## SnBeCu₂Te₄ in I-4
r2SCAN results
formation energy: -0.2 eV atom⁻¹

## Be₁₆Ge₈Si₇CP₃₂ in I-4
r2SCANh results
formation energy: -0.4 eV atom⁻¹

## In₇ScLa₂₄O₄₈ in Cm
r2SCANh results
formation energy: -3.3 eV atom⁻¹

## Sn₂BaS₃ in P2₁/m
r2SCAN+rVV10 results
formation energy: -1.2 eV atom⁻¹

## Hf3Ga2Sb in Pbcm
r2SCAN results
formation energy: -0.6 eV atom⁻¹

## La2AuP2O in C2/m
r2SCAN results
formation energy: -2.0 eV atom⁻¹

## W₄Ta₅ in I4/mmm
r2SCAN+rVV10 results
formation energy: -0.1 eV atom⁻¹

## CdAuAg₃ in P2₁/m
r2SCAN results
formation energy: -0.1 eV atom⁻¹

## Al₈Ga₃BP₁₂ in P1
B3LYP results
formation energy: -0.8 eV atom⁻¹

## wolframite-type MgMoO4 in P2/c
HSE06 results
formation energy: -2.3 eV atom⁻¹
measured: MgMoO4 (C2/m): formation enthalpy -1400.8 kJ/mol (298 K)

## HgMgB₄C₁₆N₁₆ in P-3m1
HSE06+D3 results
formation energy: 0.3 eV atom⁻¹

## ZnBe₄Pd₅ in P4/mmm
r2SCAN results
formation energy: -0.6 eV atom⁻¹

## AlInCu₂S₄ in I-42m
r2SCAN results
formation energy: -0.8 eV atom⁻¹

## CuTh₂ in I4/mcm
r2SCAN+rVV10 results
formation energy: -0.1 eV atom⁻¹

## β-lithium orthovanadate
r2SCAN+rVV10 results
formation energy: -2.6 eV atom⁻¹

## SrW4O12 in Im-3m
PBEsol results
formation energy: -2.4 eV atom⁻¹

## Zn₃Ag₂Ca in P6/mmm
r2SCAN results
formation energy: -0.2 eV atom⁻¹

## VBa₁₅Ge₁₆Si₁₆ in P1
r2SCAN results
formation energy: -0.4 eV atom⁻¹

## PtIr₃La₆ in R3
r2SCAN results
formation energy: -0.8 eV atom⁻¹

## ordered In₀.₇₅Al₀.₂₅P in P-43m
HSE06 results
formation energy: -0.4 eV atom⁻¹

## dmitryivanovite (monocalcium aluminate)
HSEsol results
formation energy: -3.2 eV atom⁻¹
measured: formation enthalpy -2323 kJ/mol, or -3.4394 eV/atom (298 K)

## vacancy-ordered double perovskite cesium zirconium chloride
r2SCAN+rVV10 results
formation energy: -2.4 eV atom⁻¹
measured: formation enthalpy -1992 kJ/mol (298 K)

## Sn₂Be₂SbP₃ in C2
r2SCAN results
formation energy: -0.2 eV atom⁻¹

## NiCd₁₆Hg₁₅O₁₆Se₁₆ in P1
r2SCAN results
formation energy: -0.6 eV atom⁻¹

## Sc3IrO in Cmcm
r2SCAN results
formation energy: -1.8 eV atom⁻¹

## BiSbSe₃ in R3m
HSE06+D3 results
formation energy: -0.3 eV atom⁻¹

## Ir₂Hf in Cmmm
PBEsol results
formation energy: -0.8 eV atom⁻¹

## SnTi₂PbO₆ in Amm2
r2SCAN+U results
formation energy: -2.5 eV atom⁻¹

## Bi2Sn2Te5 in P-3m1
r2SCAN+rVV10 results
formation energy: -0.3 eV atom⁻¹

## Ru₂TaMg in Fm-3m
r2SCAN results
formation energy: -0.4 eV atom⁻¹

## MoYN₃ in C2/c
r2SCAN results
formation energy: -1.1 eV atom⁻¹

## GaMg₂AgSe₄ in I-42m
HSE06 results
formation energy: -1.0 eV atom⁻¹